{"formula": "gas-phase reaction Ir(Me-amd)(CO)2 + NH2 → Ir(CH3NC(CH2)NCH3)(CO)2 + NH3", "case": "Me-amd: N,N'-dimethylacetamidinate", "xc": "ωB97X-D3(BJ)", "first product's Hirshfeld charge on iridium [e]": 0.07, "r_N–H (new bond in product 2) [Å]": 1.01, "Mayer bond index for the N-H bond formed in the second product": 1.00, "Hirshfeld charge on N in the second product [e]": -0.33}